First-principles data

At the AM05 level, CaBa2B2O6 (space group R-3m) shows a me* of 0.51 m₀.
At the r2SCAN level, Cs6OS2 (space group P-3m1) shows a calculated density of 4.415 g/cc, a ⟨dNN⟩ of 2.989 Å, a lattice parameter a of 7.980 Å, a c lattice constant of 5.986 Å and a mean interatomic distance between sulfur and its 12 nearest neighbouring atoms of 3.844 Å.
At the r2SCAN level, Zn3BeTe4 (space group P-43m) (+3% biaxial strain parallel to (001), zero out-of-plane strain) shows a frequency of the lowest Γ-point optical mode (negative values denote imaginary frequencies) of 62.37 cm^-1, an orientationally averaged electronic relative permittivity εr,∞ of 7.637 and a directionally averaged long-wavelength refractive index of 2.764.
According to HSE06, AlNaTe2 (space group I-42d) (lattice fixed to that of AgAlTe2) has a ⟨dNN⟩ of 2.647 Å and an average distance from the Na site to its 4 nearest neighbors of 2.884 Å.